First-principles data

HoB6O9(OH)3 [R3c] / r2SCAN / volume 9.5 Å³/atom
PbInPuBr6 [P-31c] / r²SCAN+rVV10 / volume 37.4 Å³/atom
V11Al [Immm] / r2SCAN / volume 13.7 Å³/atom
ZrPdIn [P63/mmc] / r2SCAN / volume 19.0 Å³/atom
Y3Mg4 [I4/mmm] / r2SCAN / volume 27.2 Å³/atom
FeNiRh4 [Pmmm] / r2SCAN / volume 13.1 Å³/atom
CuRh2Se4 [C2/m] / r2SCAN / volume 18.7 Å³/atom
CaAl2O(BO3)2 [R32] / r2SCAN / volume 13.1 Å³/atom
BaMg2InSn [P4/nmm] / r2SCAN / volume 29.3 Å³/atom
Mg3AlSb3 [Pnma] / r2SCAN / volume 25.0 Å³/atom
Pd6SnSb [P4/mmm] / r2SCAN / volume 16.1 Å³/atom
Rb2TcI2Br4 [C2/m] / r²SCAN+rVV10 / volume 34.4 Å³/atom